Simulation summary

crystal & space group & method & remark & result \\
\hline
ordered RuSe0.5S1.5 & P21, No. 4 & r2SCAN & signs depend on the cell's orientation & piezoelectric coefficient e34 0.03 C m⁻²; piezoelectric coefficient e36 0.02 C m⁻² \\
BaAs2 & Pc, No. 7 & r2SCAN+rVV10 and r2SCAN & signs depend on the cell's orientation & piezoelectric coefficient e11 0.03 C m⁻²; piezoelectric coefficient e12 -0.05 C m⁻²; piezoelectric coefficient e13 -0.02 C m⁻²; piezoelectric coefficient e15 -0.14 C m⁻²; piezoelectric coefficient e24 0.04 C m⁻²; piezoelectric coefficient e26 -0.08 C m⁻² \\